First-principles data

Ruddlesden-Popper-type Sr₄Ti₃O₁₀ with tin substituting for 1 of the titanium atoms in 2 formula units, C2/m symmetry, relaxed to zero stress, a ≤ b along the ideal RP parent axes by PBEsol on r²SCAN+rVV10 geometries (remark: not checked against measurements) → average a-axis dynamical effective charge of tin 5.01 e, ⟨Z*_bb⟩ of Sn 5.02 e, mean tin Born dynamical charge along c 4.67 e, average a-axis dynamical effective charge of oxygen -2.94 e, ⟨Z*_bb⟩ of O -2.94 e, mean oxygen Born dynamical charge along c -2.80 e